DFT results

Q: What does r2SCAN give for ZrTi$_{2}$O (space group Cmmm) (remark: metallic, and in good metals electrons carry most of the heat)?
A: The electronic thermal conductivity κ$_{e}$ at room temperature estimated using the Wiedemann-Franz law is 25 W/m·K, the Pugh's ratio B/G is 1.56, the speed of sound (longitudinal) is 7.04 km/s, the S-wave velocity V$_{S}$ is 4.14 km/s, the mean sound velocity v$_{m}$ is 4.58 km/s, the T$_{Debye}$ is 556 K and the glass limit of κ$_{lat}$ is 1.4 W/m·K.

Task: estimate the r2SCAN+rVV10 result for Sr$_{2}$Sc$_{2}$Bi$_{2}$As (space group I4/mmm).
Answer: ε$_{2}$^inter(0.5 eV) 14, ε$_{2}$^inter(0.75 eV) 7.5, ε$_{2}$^inter(1 eV) 6.7, ε$_{2}$^inter(1.25 eV) 8.1, ε$_{2}$^inter(1.5 eV) 8.1 and ε$_{2}$^inter(2 eV) 11

Task: estimate the r2SCAN result for Ag$_{6}$(AsF$_{6}$)F$_{6}$ (space group R$\bar{3}$).
Answer: net spin moment 0.05 μ_B/atom

Q: What does r2SCAN+rVV10 give for PtVSe4 (space group Cm)?
A: The site-resolved magnetic moment (V) is 1.21 Bohr magnetons.